First-principles data

compound, space group, method, result
strontium magnesium oxide SrMg2O3, Immm, GGA-PBEsol, volume 12.1 Å³/atom
Co3Pt intermetallic, I4/mmm, r²SCAN, N(E) within ~0.2 eV of E_F 0.902 states/eV per atom; electron spin polarization in an energy window around E_F -67.14 %; largest on-site spin moment 2.001 μ_B